First-principles data

Crystal; Space group; Case; Theory; Remark; Result
alpha-Al2O3; R-3c; Ca on Al's site next to F on O's site, charge -1, spin 1/2, about C1 symmetry; HSE06; this charge is never the stable one; "total spin population on the Al atoms 0.45 electrons; total spin population on the Ca atoms 0.12 electrons; total spin population on the F atoms 0.13 electrons; total spin population on the O atoms 0.30 electrons"
wurtzite AlN; P63mc; interstitial N next to interstitial N, charge +1, spin 1/2, about C1 symmetry; r2SCAN on HSE06 geometries; -; "total spin population on the Al atoms 0.07 electrons; total spin population on the N atoms 0.93 electrons"